{"formula": "K₃FeO₂", "sg": "P4₁2₁2, no. 92", "xc": "r2SCAN meta-GGA", "electron occupation of the 3p subshell per potassium atom": 5.9, "occupied K 3p band center relative to the valence band maximum [eV]": -14.65, "electron occupation of the 3d subshell per iron atom": 6.4, "occupied Fe 3d band center relative to the valence band maximum [eV]": -2.02, "electron occupation of the 2p subshell per oxygen atom": 5.2, "occupied O 2p band center relative to the valence band maximum [eV]": -3.14}
{"formula": "Hf₈Al", "sg": "I4/mmm, no. 139", "xc": "r2SCAN meta-GGA", "average Bader charge of Hf [e]": 0.14, "average Bader charge of Al [e]": -1.07}
{"formula": "BaHf(AsO4)2", "sg": "C2/m", "xc": "r2SCAN shifted to the HSE06 gap", "n(0)": 1.72, "high-frequency dielectric constant ε∞": 2.97, "n at 589 nm": 1.74, "long-wavelength birefringence": 0.043, "birefringence at 589 nm": 0.044, "Abbe coefficient": 53}
{"formula": "Y₆CuTe₅", "sg": "C2/m, no. 12", "xc": "r2SCAN+rVV10", "plasma frequency ωp [eV]": 2.33, "r.m.s. Fermi speed [×10⁵ m/s]": 4.55, "ρ·λ [×10⁻¹⁶ Ω m²]": 42.1, "minimum unscreened plasma frequency [eV]": 2.20, "maximum plasma frequency [eV]": 2.39, "ρ0λ along the best axis [×10⁻¹⁶ Ω m²]": 39.4}